Simulation summary

Formula & Symmetry & System & Method & Remark & Result \\
\hline
MnPd3 & P63/mmc & neutral Mn vacancy, 24-atom cell & HSE06 & - & density of states within about 0.4 eV of the Fermi energy 0.493 states/eV per atom; spin polarization around the Fermi energy -56.28 %; net μ_spin per cell 27.16 Bohr magnetons; largest local magnetic moment (spin contribution) 4.475 Bohr magnetons \\
Ni2SnY2 & - & (100) film, thickness ≈ 7 Å, indices referred to the ordered cell & r²SCAN & - & WF 3.1 eV \\
GeNi6Sc4Si & P-3m1, trigonal & - & HSE06 & doubtful: it includes the strain energy of another functional's geometry & formation energy -0.7 eV per atom \\
F6Mg2Sr & P-31m, trigonal & - & r²SCAN & - & CBM effective mass 0.54 m₀ \\
CLu2P2Sr2 & P-6m2, hexagonal & neutral point defect C_P, biaxially strained by -0.75% in the (0001) plane (ordered-cell indices), supercell of 28 atoms & r2SCAN+rVV10 & - & density of states within about 0.4 eV of the Fermi energy 0.422 states/eV per atom \\
Ba5LiNb4O15 & R-3m, rhombohedral & point defect Sb_Nb (3-fold site), on 1 of 4 sublattice sites & r²SCAN & - & unit-cell parameter a 5.801 Å; lattice constant c 35.78 Å; mean dopant–neighbour distance over the 3 closest atoms 1.938 Å; per-atom volume change ΔV/V0 -0.002 % \\
Co4CuSe8 & F-43m, cubic & - & r²SCAN & - & formation energy -0.3 eV per atom \\
BaTiO3 & C2221 & Fe substituting for Ti (site 1 of 2), 1 in 6 & PBEsol & - & net μ_spin per cell 2 Bohr magnetons; largest local magnetic moment (spin contribution) 1.640 Bohr magnetons \\
hexagonal diamond Si & P63/mmc & (10-11) surface, 13.2 Å film, hydrogen-capped & r²SCAN & - & γ (relative to bulk and molecular H2) 0.321 J/m² \\
GaIn3P2Sb2 & Pm, monoclinic & neutral point defect Va_In (site 1 of 3), supercell of 32 atoms & r²SCAN & - & density of states within about 0.4 eV of the Fermi energy 0.161 states/eV per atom \\
Cd2Cs3O8Ti2Tl & P-4, tetragonal & - & PBEsol & - & CBM effective mass 0.69 m₀ \\
Ga2In3P4Sb & R3m, rhombohedral & (11-20) surface, film thickness 6.2 Å & PBEsol+D3 & doubtful: it includes the strain energy of another functional's geometry & surface energy per unit area 0.7 J/m² \\
ReSe4Zr & P-1, triclinic & neutral point defect Va_Re, vs. pure elements, 36 atoms/cell & HSE06+D3(BJ) & doubtful: it includes the strain energy of another functional's geometry & formation enthalpy 3.4 eV \\
Ag2BiIn3 & Fmm2, orthorhombic & neutral point defect Va_Bi, supercell of 36 atoms & r2SCAN+rVV10 & - & density of states within about 0.4 eV of the Fermi energy 0.379 states/eV per atom \\
EuH2 & Pnma & (010) surface, 7.3 Å film & HSE06 & - & ionisation energy 2.6 eV \\
Sr2HfTiO6 & C2/m & neutral F interstitial, 30-atom cell, from the pure elements & SevenNet-0+D3(BJ) (machine-learned potential) & - & formation enthalpy 0.0 eV \\